Computed values

- LaB6 [Pm-3m]: PBEsol near-Fermi-level density of states (DOS, window half-width ≈ 0.4 eV) 0.125 states/eV per atom
- NiCo2S4 [I41/amd], palladium substitutional on cobalt (PdCo), 1 in 8: PBEsol near-Fermi-level density of states (DOS, window half-width ≈ 0.4 eV) 0.505 states/eV per atom
- Hf4CN2 [I-4m2]: PBEsol near-Fermi-level density of states (DOS, window half-width ≈ 0.4 eV) 0.481 states/eV per atom
- PtBiTe [P213], selenium substitutional on tellurium (SeTe), 1 in 8: PBEsol near-Fermi-level density of states (DOS, window half-width ≈ 0.4 eV) 0.452 states/eV per atom
- ZrTiN2 [R-3m]: PBEsol near-Fermi-level density of states (DOS, window half-width ≈ 0.4 eV) 0.402 states/eV per atom
- ordered SnS1.25Te0.25Se0.5 [Cm]: r²SCAN near-Fermi-level density of states (DOS, window half-width ≈ 0.4 eV) 0.079 states/eV per atom
- Zr4ZnGeC2 [P-6m2], neutral vacant zinc site (VZn), 32-atom cell: PBE near-Fermi-level density of states (DOS, window half-width ≈ 0.4 eV) 0.513 states/eV per atom
- ordered Ta0.75Nb0.25N [Pm], zirconium substitutional on tantalum (ZrTa) (site 1 of 3), 16.7% Zr: PBE near-Fermi-level density of states (DOS, window half-width ≈ 0.4 eV) 0.320 states/eV per atom
- TiIn [Imma]: WC near-Fermi-level density of states (DOS, window half-width ≈ 0.4 eV) 0.852 states/eV per atom
- TaWN2 [P-6m2], oxygen substitutional on nitrogen (ON), 5.56% O: r²SCAN near-Fermi-level density of states (DOS, window half-width ≈ 0.4 eV) 0.371 states/eV per atom
- AgAl [P-6m2]: PBE near-Fermi-level density of states (DOS, window half-width ≈ 0.4 eV) 0.233 states/eV per atom
- TaNbC2 [R-3m]: LDA near-Fermi-level density of states (DOS, window half-width ≈ 0.4 eV) 0.336 states/eV per atom
- Zr3CuPd3Si2 [P-62m]: WC near-Fermi-level density of states (DOS, window half-width ≈ 0.4 eV) 0.539 states/eV per atom
- MoWSi4 [Cmmm]: r2SCAN+rVV10 near-Fermi-level density of states (DOS, window half-width ≈ 0.4 eV) 0.095 states/eV per atom
- Zr2Ta5C7 [P-1], neutral vacant carbon site (VC) (site 1 of 4), 28-atom cell: r²SCAN near-Fermi-level density of states (DOS, window half-width ≈ 0.4 eV) 0.283 states/eV per atom
- Hf5CN4 [I4/m]: r²SCAN near-Fermi-level density of states (DOS, window half-width ≈ 0.4 eV) 0.264 states/eV per atom
- Li3Mg3Ag2 [Amm2], tin substitutional on lithium (SnLi) (site 1 of 2), 1 in 12: r²SCAN near-Fermi-level density of states (DOS, window half-width ≈ 0.4 eV) 0.331 states/eV per atom
- Ta2TiVSe8 [C2/m]: vdW-DF-C09 near-Fermi-level density of states (DOS, window half-width ≈ 0.4 eV) 0.539 states/eV per atom, spin polarization around the Fermi energy 32.36 %, largest on-site spin moment 1.665 μ_B
- NbWCo4 [F-43m], vanadium substitutional on tungsten, 1 in 4: PBE near-Fermi-level density of states (DOS, window half-width ≈ 0.4 eV) 1.595 states/eV per atom, spin polarization around the Fermi energy -3.85 %, total spin moment ms of the cell 5.081 μ_B, largest on-site spin moment 0.695 μ_B
- Fe [Fm-3m]: r²SCAN (remark: doubtful) near-Fermi-level density of states (DOS, window half-width ≈ 0.4 eV) 1.613 states/eV per atom
- rutile MnO2, neutral interstitial fluorine (F_i), 24-atom cell: r2SCAN+rVV10 near-Fermi-level density of states (DOS, window half-width ≈ 0.4 eV) 0.150 states/eV per atom, total spin moment ms of the cell 0.037 μ_B, largest on-site spin moment 2.422 μ_B
- Ge4Si3C3 [Cm]: LDA near-Fermi-level density of states (DOS, window half-width ≈ 0.4 eV) 0.191 states/eV per atom
- MnTe2 [Pa-3]: revTPSS near-Fermi-level density of states (DOS, window half-width ≈ 0.4 eV) 0.618 states/eV per atom, spin polarization around the Fermi energy -12.00 %, largest on-site spin moment 3.450 μ_B [experiment: ordered moment = 5 μB (cubic, for Mn, 4.2 K)]
- TaNbCN [P3m1], neutral nitrogen on the carbon site (NC), 36-atom cell: r²SCAN near-Fermi-level density of states (DOS, window half-width ≈ 0.4 eV) 0.472 states/eV per atom
- TaSnSe4 [P-3m1], Sb substituting for Ta, 1 in 4: rev-vdW-DF2 near-Fermi-level density of states (DOS, window half-width ≈ 0.4 eV) 0.245 states/eV per atom
- FeSi-type PtAl, gallium substitutional on aluminum (GaAl), 25% Ga: PBE (remark: doubtful) near-Fermi-level density of states (DOS, window half-width ≈ 0.4 eV) 0.193 states/eV per atom
- ordered W0.25Mo0.75 [P4/mmm], neutral interstitial hydrogen (H_i), 32-atom cell: PBEsol near-Fermi-level density of states (DOS, window half-width ≈ 0.4 eV) 0.607 states/eV per atom
- ordered W0.75Mo0.25Ge0.25Si1.75 [Cm], neutral molybdenum on the tungsten site (MoW) (site 1 of 3), 36-atom cell: rev-vdW-DF2 near-Fermi-level density of states (DOS, window half-width ≈ 0.4 eV) 0.141 states/eV per atom
- cubic perovskite BaMoO3 [Pm-3m], neutral Mo vacancy, 35-atom cell: LDA near-Fermi-level density of states (DOS, window half-width ≈ 0.4 eV) 0.346 states/eV per atom
- Hf2GaSb3 [P-4m2], Zn substituting for Ga, 1 in 4: PBEsol near-Fermi-level density of states (DOS, window half-width ≈ 0.4 eV) 0.392 states/eV per atom
- Pt3PdSi2 [C222]: TPSS near-Fermi-level density of states (DOS, window half-width ≈ 0.4 eV) 0.304 states/eV per atom
- TiMoSe2Te2 [P3m1], neutral tellurium on the selenium site (TeSe) (next to 3 Mo), 24-atom cell: LDA near-Fermi-level density of states (DOS, window half-width ≈ 0.4 eV) 0.468 states/eV per atom